Calculated properties

Q: What does EAM (force field) give for Cu2Ni2Co (I4/mmm, #139)?
A: The lowest optical phonon at the zone centre (negative if imaginary) is 115.2 cm⁻¹.

Q: What does PBE give for ZnPtCa2 (Amm2, #38)?
A: The lowest optical phonon at the zone centre (negative if imaginary) is 84.33 cm⁻¹.

Q: What does PET-OMat-S (machine-learned potential) give for Al5P2As3 (I-4m2)?
A: The lowest optical phonon at the zone centre (negative if imaginary) is 75.63 cm⁻¹.

Q: What does PET-MAD-S 1.6 (machine-learned potential) give for ordered Cd0.4Zn0.6S0.8Se0.2 (R3m, #160)?
A: The lowest optical phonon at the zone centre (negative if imaginary) is 31.31 cm⁻¹.